Calculated properties

slab model of the tetragonal Hf0.5Zr0.5O2 (100) surface (P42/nmc, free-standing, 8 cation layers), indexed on a 3.6 × 3.6 × 5.2 Å cell, Hf and Zr in alternate planes, with 3 × (O replaced by 2 F) on each face per 37 Å² cell | r2SCAN+rVV10 (remark: not checked against measurements; it may have no barrier to the lower form; only metastable) | longitudinal surface stress along the 5.18 Å edge of the surface cell (negative if compressive) 2.26 N/m | surface stress σ_s perpendicular to the 5.18 Å cell vector (negative if compressive) -0.22 N/m | absolute off-diagonal component of the surface stress tensor, with one axis along the 5.18 Å cell edge 0.22 N/m